[HSE06 on r2SCAN geometries] amorphous InGaZnO4 quenched at 270 K/ps, O atom (bonded to 1 Ga and 3 Zn at 1.87 to 2.15 Å), defect-free, quenched sample 4 (remark: such values missed their lab check; a learned potential made the glass): quadrupole coupling C_Q of ¹⁷O = -2.97 MHz